compound, symmetry, system, theory, remark, energy of formation [eV]
NbWTe₄, P-6m2, "neutral Te vacancy (V_Te) (next to 3 W), 24-site supercell, all Δμ = 0 relative to the elemental phases", DFT-PBEsol, doubtful: it includes the strain energy of another functional's geometry, 3.19
Se, P3₁21, "neutral O interstitial (Oᵢ), -0.8% biaxial (0001) strain, 27-atom supercell, elemental reference states", PBE+D3(BJ), doubtful: it includes the strain energy of another functional's geometry, -0.03